## (2×1) Si(100) with H on every dimer atom, one each, plus 3.4 adsorbed HCl per nm², lateral cell area of 1.18 nm²
r²SCAN+rVV10 results
remark: a rebuilt layer, which a real surface needn't reach; from a provisional projection
⟨ICOHP⟩ of intact Si–Si back bonds prior to surface modification (lifted surface Si bearing 3 added Cl): -5.06 eV
avg. ICOHP, intact back bonds to Si (modified surface, lifted surface Si bonded to 3 added Cl): -5.55 eV